Computed values

LC-ωPBE-D3(BJ)/SMD//B3LYP-D4 gives the reaction between H3PO4 and Si(OH)2(OSiH3)(CH2SiH3) in aqueous solution giving Si(OH)2(CH2SiH3)(OP(O)(OH)2) and SiH3(OH) (non-ionized species at 1 mol·L⁻¹ in pure water, solvent not modeled explicitly) (remark: checked against only a few measurements) a reaction free energy at 25 °C of 7.1 kJ mol⁻¹.